Calculated properties

formula & symmetry & system & functional & result & lab value \\
\hline
BN (boron nitride) & P$\bar{6}$m2 & two-dimensional (2D) nanosheet, thickness of 5 layers & r²SCAN+rVV10 & electron affinity 1.12 eV & BN (cubic, F-43m): electron affinity = -0.3 eV \\
Al$_3$Ga$_2$InSb$_6$ & C2 & - & PBE+D3 & mean electron mass 0.03 electron masses & - \\